With DFT (PBE), we obtain for CaPt3O4 [Pm-3n] an electronic density of states near the Fermi level (within about 0.4 eV) of 0.208 states/eV per atom.